Compound & Space group & System & Functional & Remark & Result \\
\hline
rhombohedral ScGa$_{2}$AlN$_{4}$ & R-3m, #166 & cell parameters taken from ScIn$_{2}$AlN$_{4}$ & r²SCAN & - & mean nearest-neighbour distance 2.223 Å; mean distance between the gallium site and the 6 closest atoms 2.244 Å \\
Ta2WTi2C5 & P3m1 & on the lattice of Ta2WMo2C5 & r²SCAN & - & mean nearest-neighbour distance 2.199 Å; mean distance between the titanium site and the 6 closest atoms 2.213 Å \\
tetragonal Y$_{3}$RuNi$_{2}$ & P4/mmm, #123 & cell parameters taken from Y$_{3}$RuAu$_{2}$ & r²SCAN & - & mean nearest-neighbour distance 3.015 Å; mean distance between the nickel site and the 14 closest atoms 3.258 Å \\
orthorhombic Mo$_{5}$Sn & Cmmm, #65 & cell parameters taken from Ta$_{5}$Sn & r²SCAN & - & mean nearest-neighbour distance 2.819 Å; Mo-site bond distance averaged over the first neighbor shell 3.043 Å \\
tetragonal Al$_{4}$C$_{2}$SSe & I-4, #82 & sheared by +3.6% between the [100] and [001] axes & r²SCAN & - & mean nearest-neighbour distance 2.071 Å; minimum distance from Se to its nearest neighbors 2.447 Å; maximum first-shell Se–neighbour separation r$_{max}$ 2.488 Å \\
hexagonal HfTi$_{2}$ & P6/mmm, #191 & cell parameters taken from HfZr$_{2}$ & r²SCAN & - & mean nearest-neighbour distance 2.970 Å; mean distance between the titanium site and the 11 closest atoms 3.150 Å \\
InAl3As2Sb2 & R3m & +3% biaxial strain in the (0001) plane, other dimensions held & HSE06 & - & mean nearest-neighbour distance 2.623 Å; minimum distance from As to its nearest neighbors 2.477 Å; maximum first-shell As–neighbour separation r$_{max}$ 2.686 Å \\
hcp iron & P6$_{3}$/mmc, #194 & sheared by +2.25% between the [0001] and [1-100] axes & r²SCAN & - & mean nearest-neighbour distance 2.356 Å; minimum distance from Fe to its nearest neighbors 2.356 Å; maximum first-shell Fe–neighbour separation r$_{max}$ 2.434 Å \\
orthorhombic Bi$_{2}$OS$_{2}$ & Ibam, #72 & sheared by +4.5% between the [100] and [001] axes & r²SCAN & - & mean nearest-neighbour distance 2.435 Å; minimum distance from Bi to its nearest neighbors 2.292 Å; maximum first-shell Bi–neighbour separation r$_{max}$ 2.394 Å \\
tetragonal Mg$_{2}$ScCu$_{3}$ & P4/mmm, #123 & cell parameters taken from Mg$_{2}$ScPd$_{3}$ & r²SCAN & - & mean nearest-neighbour distance 2.774 Å; mean distance between the copper site and the 14 closest atoms 2.964 Å \\
orthorhombic NbRuPdCu & Pmmm, #47 & cell parameters taken from NbRuNiCu & PBEsol & - & mean nearest-neighbour distance 2.567 Å; mean distance between the palladium site and the 12 closest atoms 2.645 Å \\
orthorhombic copper metasilicate (CuSiO$_{3}$) & Pmma, #51 & (001)-plane biaxial strain: +1%, cell clamped out of plane & r2SCAN+D3(BJ) & not the ground state & mean nearest-neighbour distance 1.686 Å; minimum distance from O to its nearest neighbors 1.616 Å; maximum first-shell O–neighbour separation r$_{max}$ 1.666 Å \\
cubic TiPd$_{3}$Si$_{8}$ & Pm-3m, #221 & cell parameters taken from NiPd$_{3}$Si$_{8}$ & r²SCAN & - & mean nearest-neighbour distance 2.454 Å; mean distance between the titanium site and the 8 closest atoms 2.481 Å \\
GdGaO3 & R-3c & on the lattice of GdAlO3 & PBEsol & - & mean nearest-neighbour distance 1.966 Å; mean distance between the gallium site and the 6 closest atoms 1.906 Å \\
rhombohedral GaAl$_{4}$AsSb$_{4}$ & R3m, #160 & (0001)-plane biaxial strain: +3%, cell clamped out of plane & PBEsol & - & mean nearest-neighbour distance 2.646 Å; minimum distance from Al to its nearest neighbors 2.482 Å; maximum first-shell Al–neighbour separation r$_{max}$ 2.702 Å \\
Rh2O3(II)-type indium oxide & - & (010)-plane biaxial strain: +3%, cell clamped out of plane & HSE06 & - & mean nearest-neighbour distance 2.161 Å; minimum distance from O to its nearest neighbors 2.158 Å; maximum first-shell O–neighbour separation r$_{max}$ 2.361 Å \\
Cu2InGaSe2S2 & Fmm2 & -2.25% uniaxial strain along [010], other dimensions held & r²SCAN & - & mean nearest-neighbour distance 2.334 Å; minimum distance from Se to its nearest neighbors 2.397 Å; maximum first-shell Se–neighbour separation r$_{max}$ 2.570 Å \\
rhombohedral Ca$_{2}$Rh$_{3}$As & R-3m, #166 & (0001)-plane biaxial strain: +1%, cell clamped out of plane & r²SCAN & - & mean nearest-neighbour distance 2.682 Å; minimum distance from Rh to its nearest neighbors 2.558 Å; maximum first-shell Rh–neighbour separation r$_{max}$ 3.180 Å \\
MgZn2O3 & I4/mmm & +2.25% biaxial strain in the (001) plane, other dimensions held & r²SCAN & - & mean nearest-neighbour distance 2.120 Å; minimum distance from Zn to its nearest neighbors 2.128 Å; maximum first-shell Zn–neighbour separation r$_{max}$ 2.175 Å \\
trigonal Cd$_{3}$Zn$_{3}$S$_{5}$Se & P3m1, #156 & cell parameters taken from Mg$_{3}$Zn$_{3}$S$_{5}$Se & r²SCAN & - & mean nearest-neighbour distance 2.363 Å; mean distance between the cadmium site and the 4 closest atoms 2.477 Å \\
tetragonal BaTa$_{2}$P$_{2}$ & I4/mmm, #139 & cell parameters taken from BaV$_{2}$P$_{2}$ & r²SCAN & - & mean nearest-neighbour distance 2.661 Å; mean distance between the tantalum site and the 8 closest atoms 2.609 Å \\
D022 TaAl3 & I4/mmm & +2.25% shear strain between [100] and [001] & r²SCAN & - & mean nearest-neighbour distance 2.710 Å; minimum distance from Ta to its nearest neighbors 2.712 Å; maximum first-shell Ta–neighbour separation r$_{max}$ 2.898 Å \\
trigonal sulfur (S) & P3$_{2}$21, #154 & sheared by +3.6% between the [1-100] and [11-20] axes & HSE06+D3 & - & mean nearest-neighbour distance 2.041 Å; minimum distance from S to its nearest neighbors 2.038 Å; maximum first-shell S–neighbour separation r$_{max}$ 2.046 Å \\
monoclinic HfNb$_{5}$ & C2/m, #12 & cell parameters taken from TiNb$_{5}$ & r²SCAN & - & mean nearest-neighbour distance 2.795 Å; mean distance between the hafnium site and the 14 closest atoms 3.038 Å \\